DFT results

ZnTa4S8 (space group F-43m) / r2SCAN+SOC / spin splitting ΔEVB 3 meV / spin splitting of the conduction band 4 meV / spin-splitting strength α in the conduction band 0.15 eV Å
C16H14CdO7 (space group P-1) / r2SCAN+rVV10 / volume per atom 9 Å³/atom
SrCoAuP (space group P4/nmm) / r²SCAN / per-atom electron population of the occupied Co(3d) states 8.0 / centre of gravity of the occupied Co 3d states with respect to the Fermi energy -2.19 eV / per-atom electron population of the occupied Au(5d) states 9.8 / centre of gravity of the occupied Au 5d states with respect to the Fermi energy -4.51 eV / per-atom electron population of the occupied P(3p) states 4.1 / centre of gravity of the occupied P 3p states with respect to the Fermi energy -4.22 eV
Sr2InBi5 (space group I4/mmm) / r2SCAN+rVV10 / closest Bi–Bi contact distance 3.51 Å / distance between the nearest indium and bismuth atoms 3.51 Å / distance between the nearest strontium and bismuth atoms 3.51 Å